Calculated properties

| Compound | Space group | Functional | Result | experimental value |
|---|---|---|---|---|
| CrIn$_{4}$ | Im-3m | r²SCAN | calculated density 7.181 g cm⁻³; average nearest-neighbor distance ⟨d$_{NN}$⟩ 2.678 angstrom; a-axis lattice constant 6.184 angstrom; mean distance d$_{avg}$ of the 2 nearest atoms from the In site 2.678 angstrom | - |
| TiGa$_{2}$Al | I-4m2 | r²SCAN | calculated density 5.756 g cm⁻³; average nearest-neighbor distance ⟨d$_{NN}$⟩ 2.661 angstrom; a-axis lattice constant 3.764 angstrom; c-axis lattice parameter 8.729 angstrom; mean distance d$_{avg}$ of the 12 nearest atoms from the Ti site 2.808 angstrom | - |
| BaMg$_{2}$S$_{3}$ | P-3m1 | r²SCAN | calculated density 3.548 g cm⁻³; average nearest-neighbor distance ⟨d$_{NN}$⟩ 2.740 angstrom; a-axis lattice constant 3.936 angstrom; c-axis lattice parameter 9.839 angstrom; mean distance d$_{avg}$ of the 6 nearest atoms from the Mg site 2.682 angstrom | - |
| β-PtAl | - | r²SCAN | calculated density 12.79 g cm⁻³; average nearest-neighbor distance ⟨d$_{NN}$⟩ 2.655 angstrom; a-axis lattice constant 3.066 angstrom; mean distance d$_{avg}$ of the 8 nearest atoms from the Al site 2.655 angstrom | PtAl (P213): density = 12.8 g/cm³ (X-ray) |
| Ti$_{3}$AgGa$_{2}$ | P4/mmm | r²SCAN | calculated density 6.818 g cm⁻³; average nearest-neighbor distance ⟨d$_{NN}$⟩ 2.772 angstrom; a-axis lattice constant 2.818 angstrom; c-axis lattice parameter 11.99 angstrom; Ti-site bond distance averaged over the first neighbor shell 2.944 angstrom | - |
| BaAgGa | P4/nmm | r²SCAN | calculated density 6.045 g cm⁻³; average nearest-neighbor distance ⟨d$_{NN}$⟩ 2.962 angstrom; a-axis lattice constant 4.659 angstrom; c-axis lattice parameter 7.972 angstrom; mean distance d$_{avg}$ of the 4 nearest atoms from the Ga site 2.716 angstrom | - |
| CoRh4Ti5 | P4/mmm | r²SCAN | calculated density 8.200 g cm⁻³; average nearest-neighbor distance ⟨d$_{NN}$⟩ 2.643 angstrom; a-axis lattice constant 3.130 angstrom; c-axis lattice parameter 14.68 angstrom; mean distance d$_{avg}$ of the 8 nearest atoms from the Co site 2.596 angstrom | - |
| PMCA Cu$_{2}$ZnSnSe$_{4}$ | - | r²SCAN | calculated density 5.632 g cm⁻³; average nearest-neighbor distance ⟨d$_{NN}$⟩ 2.439 angstrom; a-axis lattice constant 5.692 angstrom; c-axis lattice parameter 5.706 angstrom; mean bond length at the Se site for 4-fold coordination 2.469 angstrom | Cu2ZnSnSe4 (I-4): density = 5.67 g/cm³ |